At the ωB97M-V//ωB97X-D3(BJ) level, the gas-phase dissociation ZnCl(acac)⁺ → Zn(acac) + Cl⁺ (acac: acetylacetonato) (remark: not checked against measurements) shows a dissociation energy (T = 0 K) of 8.86 eV.

At the ωB97M-V//ωB97X-D3(BJ) level, the Mn(CO)5 + I⁺ dissociation channel of isolated MnI(CO)5⁺ (remark: not checked against measurements; includes a large, rough spin-orbit shift; the double hybrid and the other functionals disagree) shows a dissociation energy (T = 0 K) of 4.53 eV.

At the ωB97M-V//ωB97X-D3(BJ) level, the gas-phase dissociation SiCl2(NHMe2)⁻ (in loosely held pieces) → SiCl(NHMe2)⁻ (as loosely held pieces) + Cl (remark: not checked against measurements) shows a dissociation energy (T = 0 K) of 4.50 eV.

According to ωB97M-V//ωB97X-D3(BJ), the gas-phase dissociation TiCpH⁺ → TiCp⁺ + H (remark: not checked against measurements) has a dissociation energy (T = 0 K) of 2.05 eV.

According to ωB97M-V//ωB97X-D3(BJ), Mo(C2H4)(CO)3⁺ formation via neutral loss of CO from Mo(C2H4)(CO)4⁺ in the gas phase (remark: not checked against measurements; far from the other functionals) has a dissociation energy (T = 0 K) of 1.34 eV.

At the ωB97M-V//ωB97X-D3(BJ) level, the gas-phase dissociation MoO2FCl⁺ → MoO2F⁺ + Cl (remark: not checked against measurements) shows a dissociation energy (T = 0 K) of 1.93 eV.

At the ωB97M-V//ωB97X-D3(BJ) level, the gas-phase dissociation BMe2(StBu)⁻ → BMe2 + StBu⁻ (remark: not checked against measurements; the ion is at best metastable) shows a dissociation energy (T = 0 K) of 1.87 eV.

At the ωB97M-V//ωB97X-D3(BJ) level, anion fragmentation (AlCl2(OCH2CF3)⁻ → AlCl2 + OCH2CF3⁻, gas phase) (remark: not checked against measurements) shows a dissociation energy (T = 0 K) of 3.68 eV.

At the ωB97M-V//ωB97X-D3(BJ) level, the unimolecular gas-phase decomposition of the rearranged WH2F4 monocation to WHF4⁺ + H (remark: not checked against measurements) shows a dissociation energy (T = 0 K) of 2.30 eV.

According to ωB97M-V//ωB97X-D3(BJ), the gas-phase reaction RuOF2⁻ → RuF2⁻ + O (remark: not checked against measurements) has a dissociation energy (T = 0 K) of 4.62 eV.

According to ωB97M-V//ωB97X-D3(BJ), the gas-phase dissociation AsH2(OSiMe3)⁻ → AsH2⁻ + OSiMe3 (remark: not checked against measurements) has a dissociation energy (T = 0 K) of 2.23 eV.

At the ωB97M-V//ωB97X-D3(BJ) level, the gas-phase dissociation CH2=C=O⁺ → CO⁺ + CH2 (parent molecule: ketene) (remark: not checked against measurements; unsure, as CCSD(T) disagrees) shows a dissociation energy (T = 0 K) of 8.08 eV.

At the ωB97M-V//ωB97X-D3(BJ) level, the gas-phase dissociation HBr⁻ (in loosely held pieces) → Br⁻ + H (remark: not checked against measurements; the ion is at best metastable) shows a dissociation energy (T = 0 K) of 0.17 eV.

According to ωB97M-V//ωB97X-D3(BJ), the gas-phase dissociation Si(nBu)Cl2⁻ → SiCl2⁻ + nBu (remark: not checked against measurements) has a dissociation energy (T = 0 K) of 3.04 eV.

According to ωB97M-V//ωB97X-D3(BJ), the gas-phase dissociation SnMe3(acac)⁻ → SnMe3⁻ + acac (acac: acetylacetonato) (remark: not checked against measurements) has a dissociation energy (T = 0 K) of 1.91 eV.

At the ωB97M-V//ωB97X-D3(BJ) level, As(OH)2⁺ formation via neutral loss of OH from As(OH)3⁺ in the gas phase (remark: not checked against measurements) shows a dissociation energy (T = 0 K) of 1.54 eV.